First-principles data

reaction RuCl2(CO)3* + Si* → RuCl(CO)3* + SiCl* on Ru/Si-terminated CsCl-type RuSi(110) / optB88-vdW//rev-vdW-DF2 (remark: this method puts whole depositions too far uphill) / ΔE of reaction with adsorbates at infinite separation: -0.86 eV
clean (001) face of TiSi₂ in the C54 structure, surface Ti atom (bonded to 7 Si, and to O of the adsorbate; 0.1 Å below the adsorbate-free surface's top heavy atom) beside reacted O3 (split into 3 × O (on Si and Ti)), coverage 0.64 per nm² / PBEsol ΔSCF on r²SCAN+rVV10 geometries (remark: its lab check passed, but had no case like this; the thin slab distorts; the surface is metastable, as it has a lower form; other products may be lower) / Ti 2p3/2 BE shift from the substrate signal: 0.37 eV
gaseous TaO(OMe)3 / PBE0-D3(BJ) / min. d(Ta-O) (central atom–ligand): 1.722 Å / maximum Ta-O distance between the central atom and its ligands: 1.887 Å / IAO net atomic charge on the central tantalum atom: 1.77 e / Q_Bader of the central Ta: 2.85 e
gas-phase reaction Si(CH3)3(N(CH3)2) + cyclo[OSiH2OSiH2OSiH2OSiH2] → Si(CH3)3(OSiH2OSiH2OSiH2OSiH2N(CH3)2), second reactant: a molecular model of a siloxane ring of four Si; surface modeled: silica / r²SCAN-D4//ωB97X-D3(BJ) (remark: not checked against measurements) / enthalpy of reaction at 298 K: -35.4 kJ mol⁻¹
Mo in Im-3m, under a constant hydrostatic tension of 2 GPa, in shear on (112) along [-1-11], other stresses relaxed, stress and strain counted from the hydrostatic state / DFT-PBEsol (remark: not checked against measurements) / ideal shear strength τ_max (first peak of true stress vs. strain): 16.0 GPa / shear strain (engineering) at peak stress: 17.5 %
a-InGaZnO₄ cooled at a rate of 3 × 10¹² K/s, Ga atom (bonded to 4 O; 3.98 Å from the defect) at an O vacancy (charge 0; the missing O was bonded to 3 In; nearest metals In at 1.9 Å, In at 2.0 Å, In at 2.1 Å, Zn at 2.9 Å and Ga at 3.4 Å) / LAK on r²SCAN geometries (remark: such values missed their lab check; a learned potential made the glass; the sign means little, as η is near 1) / ⁷¹Ga QCC (C_Q): 15.4 MHz
amorphous In-Ga mixed oxide with a molar In-to-Ga ratio of 3:1, In atom (bonded to 6 O and 1 H; to 6 O without the defect; 1.91 Å from the defect) at interstitial H (charge -1; as H on metal; nearest metals In at 1.8 Å, In at 1.9 Å, Ga at 2.8 Å, Ga at 3.0 Å and Ga at 3.7 Å) / HSE06 on r²SCAN geometries (remark: such values missed their lab check, which had only other elements; a learned potential made the glass; usually not the lowest form at this charge) / ¹¹⁵In nuclear quadrupole coupling constant (C_Q): 145 MHz
Si in Fd-3m, in tension along [100], other stresses relaxed / DFT-r2SCAN / minimum phonon frequency over q-points commensurate with a small supercell at a tensile strain of 25% (excluding acoustic modes at Γ, imaginary given as negative): 3.39 THz
α-cristobalite SiO₂(101) surface with 4.9 single silanol groups per nm², O atom (in C4H11O3Si; bonded to H and Si; accepting an H bond from O) of the adsorbed product of the step O-Si(OEt)3* + H2O → O-Si(OH)(OEt)2* + EtOH (earlier: Si(OEt)4 binds at O-H and loses OEt as EtOH), coverage 0.61 per nm² / PBEsol ΔSCF on r²SCAN+rVV10 geometries (remark: not checked against measurements; the product may have lower forms) / O 1s BE shift from O with 2 bonded H neighbors in H₂O vapor: -1.08 eV
unsupported 4-cation-layer ZrO₂ (010) slab cleaved from the monoclinic P21/c phase, bare / r²SCAN+rVV10 (remark: this method missed its lab check; the film left that phase as it relaxed, and what it became depends on the search) / Δd_1,2/d_bulk (cation layers counted from the surface, average of both surfaces): -7.6 % / Δd_2,3/d_bulk (cation layers counted from the surface, average of both surfaces): 5.4 %
wurtzite GaN co-doped with Zn (8.33% of cation sites) and Hf (8.33% of cation sites), (0001) film at 0% biaxial strain, one quasi-random Ga40Zn4Hf4N48 cell / DFT-r2SCAN (remark: not checked against measurements) / kt^2: 3.2 %
the reaction Al(N(CH3)2)3* + TaBr5* → Al(N(CH3)2)3Br* + TaBr4* on Al-terminated Al3Ta(110) / rev-vdW-DF2 (remark: this method puts whole depositions too far uphill) / ΔE of reaction with adsorbates at infinite separation: -0.78 eV
the gas-phase reaction [MoBr4]2 → 2 MoBr4 / r²SCAN-D4//PBE0-D3(BJ) (remark: not checked against measurements; a ground state's spin is unsure) / heat of dissociation at 298 K: 29.8 kJ mol⁻¹
O_Mo in MoSi₂(101̄1) (hexagonal, Si termination, site depth 4.6 Å), O relaxes off the site / RPBE on rescaled rev-vdW-DF2 geometries (remark: the same calculation in rev-vdW-DF2 missed its lab check on pure metals) / substitutional formation energy E_f (μ_O from gaseous H₂O minus H₂, μ_Mo from bulk solid Mo): 3.58 eV
GaAl7N8 in Cm, Ta on Al's site, an ordered alloy, on the 4b site with 4 N neighbours at a mean 1.89 Å / DFT-r2SCAN (remark: this charge state isn't settled) / minimum Ta–N interatomic distance in charge state -1: 1.95 Å / distance of the Ta atom from the lattice site, charge -1: 0.33 Å
RhCl₂* + H* → RhCl* + HCl* step on the (111) surface of Rh / r²SCAN+rVV10//rev-vdW-DF2 (remark: the same calculation in rev-vdW-DF2 missed its lab check; only an estimate, as no saddle converged; the slab's lower magnetic state isn't used) / activation energy Ea (reference: reactants adsorbed separately): 2.00 eV